Simulation summary

Q: What does HSE give for FrCs2K3Br6 (C2/m) (remark: doubtful: it includes the strain energy of another functional's geometry)?
A: The E_mix (ref. FrKBr2 and CsKBr2, both R-3m) is 0.324 meV per atom.